DFT results

[r²SCAN+rVV10//rev-vdW-DF2] Ni(CH3C(O)CHC(CH2)O)(acac) adsorbed on Al-terminated NiAl(100), acac: acetylacetonate (remark: the same calculation in rev-vdW-DF2 missed its lab check; some starts fell apart, so it may be short-lived): formation energy (against Ni(s), CH4(g), H2O(g) and H2(g)) = 5.42 eV
[PBEsol ΔSCF on r²SCAN geometries] h-BN (P63/mmc), defect pair of substitutional beryllium on the boron site and substitutional aluminum on the boron site (BeB–AlB), at the measured lattice, charge -1, atom: Be with 3 N at 1.55 to 1.62 Å, part of the defect (remark: such values missed their lab check, which had only other elements): core-level Be 1s binding-energy shift (relative to Be on B's site at charge -1) = 1.01 eV
[r²SCAN+rVV10] Sn-alloyed polar Pca2₁ Hf0.5Zr0.5O2 with Sn on 6.25% of cation sites, (001) thin film, in-plane biaxial strain -2%, one Hf15Zr15Sn2O64 quasirandom supercell, homogeneous ferroelectric switching along the Pbcm path in which O²⁻ penetrates the cation planes (remark: not checked against measurements): switching barrier = 140.7 meV per formula unit, energy of the reversed state relative to the start, with the dopants left in place = 0.6 meV per formula unit, spontaneous polarization (half the charge switched along c) = 66.7 μC/cm²
[detailed balance with unit sticking on optB88-vdW//rev-vdW-DF2] CH3OH adsorbed on Ti5Si3(0001) exposing both Si and Ti atoms (remark: the same calculation in rev-vdW-DF2 missed its lab check on binding energies; the program warned about an electronic state): log10 of the desorption rate constant in s⁻¹ (200 °C) = 5.2, log10 of the desorption rate constant in s⁻¹ (300 °C) = 7.0, log10 of the desorption rate constant in s⁻¹ (400 °C) = 8.3
[r²SCAN+rVV10] initially bare hexagonal La2O3(0001) surface with 2 Cl in place of each of 1.7 O per nm², simulation cell with a 1.20 nm² cross-section parallel to the surface: number of broken back bonds in the cell = 0
[r²SCAN] monoclinic HfO2, defect pair of the hydrogen interstitial and substitutional tin on the hafnium site (H_i–Sn_Hf), total spin moment of 0 μB in the +1 charge state and 1 μB in the 0 charge state (remark: one charge is never the lowest (negative U); this method missed its lab check): transition level above valence band (+1/0) = 3.70 eV, transition level below conduction band (+1/0) = 0.89 eV
[r²SCAN on rescaled PBEsol geometries] Co (P63/mmc), (0001) cleavage with O occupying interstitial sites on the fracture plane, oxygen sheet concentration 4.78/nm², equivalent to 1 in every 4 primitive planar cells, neutral supercell, split at an interlayer distance of 1.98 Å (remark: not checked against measurements): change in the rigid work of separation per O atom (from the pure crystal's) = -2.22 eV, peak traction (in rigid separation, estimated at PBEsol's peak opening) = 24.0 GPa, relative change in the peak traction (from the pure crystal's, estimated at PBEsol's peak opening) = -30.9 %
[r²SCAN] Mn diffusion along the (11-24)[1-100] symmetric tilt grain boundary in hcp Ru (remark: this method missed its lab check): migration barrier of the pair of substitutional Mn and a vacancy on Ru sites (along [1-100]) = 1.83 eV, migration barrier of the pair of substitutional Mn and a vacancy on Ru sites (along [22-4-3]) = 1.79 eV, migration barrier of the Mn interstitial or interstitialcy (along [1-100]) = 1.97 eV, migration barrier of the Mn interstitial or interstitialcy (along [22-4-3]) = 1.77 eV
[r²SCAN on HSE06 geometries] wurtzite GaN (P63mc), As on N's site next to Mg on Ga's site, charge 0, spin 1/2, about C3v symmetry, nucleus: Ga with 3 N at 1.92 to 1.94 Å and 1 As at 2.29 Å, 2.29 Å from the atom with the most spin, mean of 3 alike: quadrupole coupling eQVzz/h of ⁶⁹Ga = 11.5 MHz, net spin on the atom (in its Voronoi cell) = 0.013 electrons
[HSE06-D3//r²SCAN+rVV10] RuO4 on the 2×1 Si(100) surface, each dimer half NH2- and half H-terminated, with the NH2 ends all on one side of the row, coverage 0.85 per nm², reacted: split into RuO (on Si) and 3 × O (on Si), 3 Ru-O bonds opened (remark: not checked against measurements; other products may be lower): reactive adsorption energy from the gas (negative if exothermic) = -9.17 eV
[LAK ΔSCF on r²SCAN geometries] amorphous InGaO_x (In/Ga = 1/2), Ga atom (neighbours O at 1.77, 1.78 and 1.78 Å; nearest metal Ga at 2.88 Å; 2.45 Å from the defect) at an O vacancy (charge +2; the missing O was bonded to 3 Ga; nearest metals Ga at 2.1 Å, Ga at 2.4 Å, Ga at 2.5 Å, In at 3.2 Å and Ga at 3.3 Å) (remark: not checked against measurements; a learned potential made the glass; without the cell's charged background, about 0.2 eV higher per unit of positive charge): core-level Ga 2p binding-energy shift (relative to its element's mean in the defect-free film) = 0.96 eV
[r²SCAN] interstitial H in amorphous In-Ga-Sn oxide (In:Ga:Sn = 1:1:1), charge -1, with H bonded to Sn at 1.75 Å, and 2.62 Å from the nearest O (remark: a learned potential made the glass; this method's wavenumbers just missed their lab check): highest harmonic wavenumber of H = 1759 cm-1, Bader charge of H = -0.40 e
[r²SCAN] zinc-blende CdTe (F-43m), Na on Cd's site, charge -1 (remark: such values missed their lab check, which had only other elements): initial-state Te 3d binding-energy shift from the perfect crystal (mean over 3 atoms 2.9 Å from the defect's centre) = -0.74 eV, initial-state Te 3d binding-energy shift from the perfect crystal (one atom 3.0 Å from the defect's centre) = -0.73 eV, initial-state Cd 3d binding-energy shift from the perfect crystal (mean over 5 atoms 4.6 Å from the defect's centre) = -0.31 eV, initial-state Cd 3d binding-energy shift from the perfect crystal (mean over 7 atoms 4.7 Å from the defect's centre) = -0.31 eV
[optB88-vdW//PBE0-D3(BJ)] gas-phase reaction CH2CCHCHCHCCH → CH2CCCHCHCCH + H (remark: not checked against measurements): reaction enthalpy at 298 K = 338.3 kJ/mol
[optB88-vdW//rev-vdW-DF2] dissociation of adsorbed CoH(PF3)4 into adsorbed Co(PF3)4 and H on CH3-precovered Co/Si-terminated CoSi(100) (5.1 CH3/nm²), 1.56 nm² of surface per periodic cell (remark: the same calculation in rev-vdW-DF2 missed its lab check on clean surfaces' barriers; it may split as it lands; the barrier may be too high, as the path starts above the reactants' lowest state): activation barrier from the adsorbed reactant = 0.35 eV
[PBEsol on HSE06 geometries] GaP, substitutional antimony on the gallium site (SbGa), charge -1, spin 1/2, about C3v symmetry, nucleus: Ga with 4 P at 2.36 Å, 8.34 Å from the atom with the most spin, mean of 3 alike: net spin on the atom (in its Voronoi cell) = 0.007 electrons
[ωB97M-V/SMD//B3LYP-D4] hydrolysis of the Ge–Si bond in the SiGe cluster model GeH2(SiH3)-SiH3 by H2O in aqueous solution, 1 M etchant, no further explicit water, direct path not via an adduct (remark: this method missed its lab check; ωB97M-V's barriers for Ge and SiGe are far above those from measured etch rates): gas-phase electronic part of the Gibbs energy barrier at 25 °C = 207.2 kJ/mol, continuum solvation part of the Gibbs energy barrier at 25 °C = -20.0 kJ/mol, zero-point part of the Gibbs energy barrier at 25 °C = 3.6 kJ/mol, thermal enthalpy part of the Gibbs energy barrier at 25 °C = -2.0 kJ/mol, entropic (-TΔS) part of the Gibbs energy barrier at 25 °C = 25.8 kJ/mol
[HISS] threefold-coordinated Si atom with one dangling bond and three O neighbours, near the interface between SiO2 and Si(110), 4.3 Å into the amorphous SiO2 from interface 2, total charge 0, reaction: Si-H + H2O → Si-OH + H2 (remark: one path at one site in one model; may include a change elsewhere in the stack; the reactants have a lower arrangement; not checked against measurements): forward barrier = 1.02 eV, reaction energy (final less initial state) = -1.28 eV
[LDA on r²SCAN+rVV10 geometries] freestanding (-111)-oriented monoclinic Hf0.5Zr0.5O2 (P21/c) thin film with a thickness of 6 cation layers, Hf and Zr in alternate planes, with 2 H2O taken up on each face, doped with 2 La for Hf and 1 O vacancy per 44 Å² cell, dopants in the second cation layer at the face with the higher vacuum level before doping (remark: the same calculation in r2SCAN+rVV10 missed its lab check): segregation energy from the film's middle (negative if favorable) = -0.211 eV per La
[HSE] oxygen vacancy close to the interface between amorphous Al2O3 and (-201) β-Ga2O3, 3-coordinated site (all Al) in amorphous Al2O3, 1.1 Å away from interface 1 (remark: one site in one model): net spin moment (charge state +1) = 1 μB, shortest distance across the vacancy, Al-Al (charge state +1) = 3.20 Å, largest Hirshfeld spin of one atom, on Al (charge state +1) = 0.36 μB
[HISS] Si-on-C substitution near the SiO2/4H-SiC interface in polar-face model 3, 4H-SiC(0001)/SiO2, Si face, interface 1, 3.8 Å inside the SiC, site coordination 4 Si (remark: one site in one model; the same calculation in HSE06 missed its lab check): transition level above valence band of 4H-SiC (+1/0) = 0.45 eV
[HSE] Al vacancy near the interface of a SiO2 layer on the polar faces of Al0.25Ga0.75N, 1.4 Å into the Al0.25Ga0.75N from interface 2 (N-face (000-1) Al0.25Ga0.75N against SiO2), site bonded to 4 N (remark: one site in one model; the defect moves or rebonds away from this site; includes a wider rearrangement of the stack; this method missed its lab check): transition level above valence band of Al0.25Ga0.75N (+1/0) = 1.87 eV, transition level below conduction band of Al0.25Ga0.75N (+1/0) = 1.85 eV, transition level above valence band of amorphous SiO2 (+1/0) = 2.76 eV, transition level below conduction band of amorphous SiO2 (+1/0) = 4.72 eV, transition level above valence band of Al0.25Ga0.75N (0/-1) = 1.89 eV, transition level below conduction band of Al0.25Ga0.75N (0/-1) = 1.83 eV
[r²SCAN+rVV10] pristine copper (100) substrate, C atom (in C2H6Al; bonded to 3 H and Al) of the adsorbed product of the step AlMe3 → AlMe2* + Me*, surface coverage 0.99 nm⁻² (remark: the product may have lower forms): bond length C-H = 1.09 Å, bond length C-Al = 1.96 Å, height above the adsorbate-free surface's top heavy atom = 3.4 Å
[transition-state theory on r²SCAN+rVV10 with PBEsol's prefactor] lone Pt adatom on stepped Pd(111) at the B step (triangular microfacet) (remark: this method missed its lab check on barriers; the adatom is metastable, as it's lower once it enters or rearranges the surface; the slab's magnetism may be an artefact): rate per path of hopping on the terrace (25 °C) = 2.3e+09 s⁻¹, rate per path of hopping on the terrace (100 °C) = 8.6e+09 s⁻¹, rate per path of hopping on the terrace (250 °C) = 3.9e+10 s⁻¹
[transition-state theory with Eckart tunneling on ωB97M-V//ωB97X-D3(BJ)] gas-phase conversion of GaH2(CH3) to GaH3 via protonolysis by H2 with release of CH4 (remark: this method missed its lab check on rates): log10 of the rate constant in cm³ molecule⁻¹ s⁻¹ (100 °C, high-pressure limit) = -30.4, log10 of the rate constant in cm³ molecule⁻¹ s⁻¹ (200 °C, high-pressure limit) = -26.7, log10 of the rate constant in cm³ molecule⁻¹ s⁻¹ (300 °C, high-pressure limit) = -24.2, log10 of the rate constant in cm³ molecule⁻¹ s⁻¹ (400 °C, high-pressure limit) = -22.5
[DD-PBE0 on HSE06 geometries] alpha-Al2O3 (R-3c), C on Al's site next to F on O's site, charge +1, spin 1/2, about C1 symmetry, nucleus: O with 1 C at 1.39 Å and 3 Al at 1.97 to 2.16 Å, 1.39 Å from the atom with the most spin: isotropic ¹⁷O hyperfine coupling a = -16.0 MHz, axial ¹⁷O hyperfine coupling b (A∥ = a + 2b) = -14.0 MHz, quadrupole coupling eQVzz/h of ¹⁷O = -9.22 MHz, net spin on the atom (in its Voronoi cell) = 0.067 electrons
[r²SCAN+rVV10] bare Si0.5Ge0.5(100) in the p(2×2) buckled-dimer reconstruction, surface Ge atom (bonded to 3 Si, and to B of the adsorbate; 0.4 Å below the adsorbate-free surface's top heavy atom) beside reacted BCl3 (split into BCl2 (on Ge) and Cl (on Si)), surface coverage 0.82 nm⁻² (remark: one random arrangement of the alloy; other products may be lower): shortest bond length Ge-Si = 2.40 Å, longest bond length Ge-Si = 2.46 Å, bond length Ge-B (to the adsorbate) = 2.05 Å
[r²SCAN] 3C-SiC (F-43m), interstitial C, net spin 1 μB at charge +1 and 2 μB at charge 0 (remark: the spin is unsure; the carrier changes its orbital on the way; from an extrapolated curve; such barriers missed their lab check, and real ones can be far lower): classical capture barrier from the configuration-coordinate curves (hole capture at charge 0) = 0.37 eV
[r²SCAN] near-interface H interstitial at Al2SiO5 on GaN(0001), within GaN at 1.8 Å from interface 1, formed by its Ga face (0001) and Al2SiO5, bonding changes from 1 N at charge +1 to 1 Ga at charge -1 (remark: one site in one model; one charge is only metastable; the H stays a proton, with its electrons on the stack's own atoms; the same calculation in HSE06 missed its lab check): transition level above valence band of GaN (+1/0) = 2.62 eV
[r²SCAN on HSE06 geometries] monoclinic ZrO2 (P21/c), Ti on Zr's site, charge -1, spin 1/2, about C1 symmetry, nucleus: O with 3 Zr at 2.13 to 2.23 Å and 1 Ti at 2.18 Å, 2.18 Å from the atom with the most spin (remark: in a test radical the isotropic part was over 25% off the all-electron value): isotropic ¹⁷O hyperfine coupling a = -0.43 MHz, axial ¹⁷O hyperfine coupling b (A∥ = a + 2b) = -2.33 MHz
[HSE] luzonite Ga0.75Al0.25As, substitutional chlorine on the arsenic site (ClAs), ordered phase of the alloy: highest stable charge = 2 e, lowest stable charge = 0.00 e
[r²SCAN+rVV10] Nb cluster with 4 atoms on Pt(111), lowest in energy among the heaped or upright isomers (remark: the program warned about an electronic state): shortest Nb-Nb distance within the cluster = 2.53 Å, shortest distance to a surface Pt atom = 2.52 Å, net Bader charge on the cluster = 2.91 e, net Hirshfeld spin moment on the cluster = 1.0 μB, adhesion energy against the free cluster frozen in this shape (positive if bound) = 14.69 eV